First-principles data

formula	space group	system	functional	remark	result
Co	P63/mmc	in biaxial tension in (0001), equal strains in the plane, free along its normal	RPBE	-	in-plane Cauchy stress (σ1 + σ2)/2 under 0.8% biaxial strain 3.29 GPa; in-plane Cauchy stress (σ1 + σ2)/2 under 2% biaxial strain 7.62 GPa; in-plane Cauchy stress (σ1 + σ2)/2 under 4% biaxial strain 13.5 GPa; in-plane Cauchy stress (σ1 + σ2)/2 under 6% biaxial strain 17.6 GPa; in-plane Cauchy stress (σ1 + σ2)/2 under 8% biaxial strain 20.0 GPa; in-plane Cauchy stress (σ1 + σ2)/2 under 10% biaxial strain 21.2 GPa
cubic scandium trialuminide	Pm-3m, #221	L1_2 structure, equibiaxial tension in the (110) plane with equal in-plane strains, free along the normal	PBEsol	-	in-plane Cauchy stress (σ1 + σ2)/2 under 12% biaxial strain 14.0 GPa
tetragonal niobium trialuminide	I4/mmm, #139	D0₂₂ structure, equibiaxial tension in (110), normal direction relaxed	r2SCAN	past the first instability in r2SCAN	in-plane Cauchy stress (σ1 + σ2)/2 under 14% biaxial strain 24.2 GPa; in-plane Cauchy stress (σ1 + σ2)/2 under 16% biaxial strain 24.9 GPa; in-plane Cauchy stress (σ1 + σ2)/2 under 18% biaxial strain 25.1 GPa; in-plane Cauchy stress (σ1 + σ2)/2 under 20% biaxial strain 24.9 GPa; in-plane Cauchy stress (σ1 + σ2)/2 under 22% biaxial strain 24.6 GPa; in-plane Cauchy stress (σ1 + σ2)/2 under 24% biaxial strain 24.0 GPa